Q: What does r2SCAN+U give for YFeO₃ (yttrium orthoferrite) (C2/m)?
A: The formation energy from the elements is -2.75 eV atom⁻¹.

Task: estimate the r2SCAN meta-GGA result for Ge₂PdSnSr (I4mm).
Answer: reflectance at a wavelength of 450 nm 50 %, reflectance at a wavelength of 550 nm 50 %, reflectance at a wavelength of 633 nm 52 % and reflectance at a wavelength of 650 nm 54 %

Task: estimate the HSE06 hybrid DFT result for ZnO (P3m1).
Answer: theoretical bandgap 2.45 eV
Measurements on ZnO (phase not stated) find a band gap of 3.4 eV (bulk, experimental value).

Task: estimate the r2SCAN+rVV10 result for Bi₂Ca₂Ga (Cmc2₁).
Answer: mean Bader effective charge QB of Ca 1.37 e, mean Bader effective charge QB of Ga -0.13 e and mean Bader effective charge QB of Bi -1.31 e

Q: What does r2SCAN+rVV10 give for BiBr₆CaIn (P3̄1c)?
A: The convex hull distance ΔE_hull is 57 meV atom⁻¹, the cohesive energy of the solid is 3.09 eV atom⁻¹, the ρ is 4.32 g/cm^3 and the formation energy E_f calculated with spin–orbit coupling (SOC) is -1.232 eV atom⁻¹.

Task: estimate the r2SCAN meta-GGA result for YCuS2 (P3m1).
Answer: convex hull distance ΔE_hull 5 meV atom⁻¹, cohesive energy of the solid 5.08 eV atom⁻¹ and ρ 4.44 g/cm^3

Q: What does r2SCAN meta-GGA give for Al₃CoSi₂Ti₃ (P6̄2m)?
A: The 3d-projected electron count per Ti site in the occupied bands is 3.0, the occupied Ti 3d band center relative to the Fermi level is -1.92 eV, the 3d-projected electron count per Co site in the occupied bands is 8.0, the occupied Co 3d band center relative to the Fermi level is -2.07 eV, the 3p-projected electron count per Al site in the occupied bands is 2.4 and the occupied Al 3p band center relative to the Fermi level is -4.16 eV.

Task: estimate the r2SCAN meta-GGA result for AlPt₂SrZn (I4̄m2).
Answer: ρ × λ (worst axis) 15.6 ×10⁻¹⁶ Ω m²

Task: estimate the r2SCAN meta-GGA result for the 119Sn Mössbauer spectrum of Zr5AlSn2 (I4/mcm).
Answer: Sn Mössbauer shift δ (w.r.t. CaSnO₃ or SnO₂) 1.66 mm/s, nuclear quadrupole splitting of Sn -0.95 mm/s, EFG Vzz (Sn) 10.1 ×10²¹ V/m² and ηQ(Sn) 0.92

Q: What does r2SCAN meta-GGA give for Ti2MoSn (Cmcm)?
A: The theoretical band gap with SOC is 0.00 eV.

Task: estimate the r2SCAN meta-GGA result for Al₄Ni₂PdRu (R3̄m).
Answer: ε2^inter(0.5 eV) 41, ε2^inter(0.75 eV) 32, ε2^inter(1 eV) 36, ε2^inter(1.25 eV) 38, ε2^inter(1.5 eV) 22 and ε2^inter(2 eV) 11

Q: What does r2SCAN meta-GGA give for ordered Ta₃Ga₀.₅Al₀.₅ (R3̄)?
A: The optical absorption per unit volume of a small spherical particle in water between 400 and 700 nm is 13 μm²/μm³ and the optical absorption per unit volume of a small spherical particle in water between 700 and 1350 nm is 5.1 μm²/μm³.

Q: What does r2SCAN meta-GGA give for Ge₂Rh₃SiTi₃ (P6̄2m)?
A: The average interband ε₂ between 800 and 2500 nm is 30.

Task: estimate the r2SCAN meta-GGA result for AsPd₄Sb₃Sr₂ (P4̄m2).
Answer: N(EF) 0.43 per eV per atom

Task: estimate the r2SCAN+rVV10 result for Cl₈Ga₂LiRb (R3̄).
Answer: NN Ga–Cl separation 2.18 Å, NN Li–Cl separation 2.58 Å and NN Rb–Cl separation 3.58 Å

Task: estimate the r2SCAN+rVV10 result for Cl₅Rb₂TlZn (I4/mcm).
Answer: mean Bader effective charge QB of Rb 0.86 e, mean Bader effective charge QB of Tl 0.79 e, mean Bader effective charge QB of Zn 1.16 e and mean Bader effective charge QB of Cl -0.73 e

Task: estimate the r2SCAN meta-GGA result for AsMnTi (Pnma).
Answer: N(EF) 0.26 per eV per atom

Task: estimate the r2SCAN meta-GGA result for NiRuSi (Pnma).
Answer: real permittivity ε′ at 633 nm 6.4 and dielectric loss factor ε″ at 633 nm wavelength 19

Q: What does r2SCAN meta-GGA give for CaAg4Ge2 (Cmmm)?
A: The average volume of calcium atoms by Bader partitioning is 14.6 Å3, the average volume of silver atoms by Bader partitioning is 19.5 Å3 and the average volume of germanium atoms by Bader partitioning is 22.0 Å3.

Task: estimate the r2SCAN meta-GGA result for Cu₄La₃Zn₄ (Immm).
Answer: distance between nearest copper atoms 2.56 Å, NN Cu–Zn separation 2.58 Å and NN La–Cu separation 3.03 Å

Q: What does r2SCAN+U give for Fe₂InO₄ (Cm)?
A: The formation energy from the elements is -1.66 eV atom⁻¹.

Q: What does r2SCAN meta-GGA give for Ag₈In₃Sr₃ (Immm)?
A: The ρ × λ (worst axis) is 19.4 ×10⁻¹⁶ Ω m².

Q: What does r2SCAN shifted to the HSE06 gap give for Cu₂F₈LaRb (I422)?
A: The photon energy at which the direct absorption coefficient reaches 1 μm⁻¹ is 5.55 eV, the theoretical blueshift of the absorption onset from the bandgap is 0.08 eV, the photon energy at which the direct absorption coefficient reaches 10 μm⁻¹ is 5.61 eV, the linear absorption coefficient (direct transitions, 589 nm) is 0.00 per μm and the ideal solar cell efficiency for a 0.5 μm thick absorber with direct absorption only is 0.0 %.

Q: What does r2SCAN meta-GGA give for K2TlGaBr4 (P2/m)?
A: The non-SOC r2SCAN band gap is 3.44 eV.